Calculated properties

compound	space group	functional	result
SrCaMgSbAs	#36	r2SCAN+rVV10	electron effective mass for density of states calculations 0.48 m_0; effective density of states in the conduction band at 300 K 8.3e+18 cm^-3; energy separation between the two lowest conduction bands 0.84 eV; hole effective mass m<sub>p</sub>* 0.97 m_0; hole DOS mass m<sub>dh</sub> 1.5 m_0; 300 K effective density of valence-band states N<sub>V</sub> 4.4e+19 cm^-3
MnPt<sub>12</sub>Zn<sub>3</sub>	#123	r²SCAN	free-carrier plasma frequency 5.12 eV; Fermi velocity v<sub>F</sub> (rms) 4.32 ×10⁵ m/s; product of resistivity and mean free path 8.98 ×10⁻¹⁶ Ω m²; ħω_p,min 4.54 eV; ω<sub>p</sub>,max 5.38 eV; resistivity–mean free path product along the best axis 8.14 ×10⁻¹⁶ Ω m²
BaGaON	Pca21	r²SCAN	energy above the hull (EAH) 68 meV per atom; E<sub>coh</sub> 4.77 eV atom⁻¹; ρ<sub>calc</sub> 6.08 g cm⁻³
germanium	#136	r2SCAN shifted to the HSE06 gap	calculated E<sub>onset</sub> − E<sub>g</sub> 0.16 eV; lowest photon energy with direct absorption coefficient α<sub>dir</sub> ≥ 10 μm⁻¹ 2.04 eV; α<sub>dir</sub>(589 nm) 21 per μm; theoretical maximum power conversion efficiency of a 0.5 μm thick solar cell from direct absorption 26.4 %